DFT results

formula & case & functional & remark & result \\
\hline
freestanding ZrO$_2$ membrane with (011) faces and 8 cation layers, derived from the monoclinic P21/c polymorph & H$_2$O coverage of 1 per 38 Å² on each side & r²SCAN+rVV10 & not checked against measurements & average Bader charge on the cations of cation plane 1, counting inwards from the surface (mean of the two sides) 2.66 e; average Bader charge on the cations of cation plane 2, counting inwards from the surface (mean of the two sides) 2.67 e; average Bader charge on the cations of cation plane 3, counting inwards from the surface (mean of the two sides) 2.68 e; average Bader charge on the cations of cation plane 4, counting inwards from the surface (mean of the two sides) 2.67 e \\
a free-standing (100) film of 2 cation layers cut from polar orthorhombic (Pca21) HfO2 & polar axis c, with 2 H2O taken up on each face per 25 Å² cell & r²SCAN+rVV10 & not checked against measurements & average Bader charge on the cations of cation plane 1, counting inwards from the surface (mean of the two sides) 2.65 e \\
isolated slab with 6 metal-atom layers built from bulk P42/nmc Hf$_{0.5}$Zr$_{0.5}$O$_2$ in the (001) orientation & Miller indices referred to a 3.6 × 3.6 × 5.2 Å cell, alternating Hf and Zr planes, 1 NH$_3$ adsorbed per 26 Å² cell on each surface & r²SCAN+rVV10 & not checked against measurements; the film left that phase as it relaxed, and what it became depends on the search & average Bader charge on the cations of cation plane 1, counting inwards from the surface (mean of the two sides) 2.60 e; average Bader charge on the cations of cation plane 2, counting inwards from the surface (mean of the two sides) 2.66 e; average Bader charge on the cations of cation plane 3, counting inwards from the surface (mean of the two sides) 2.66 e \\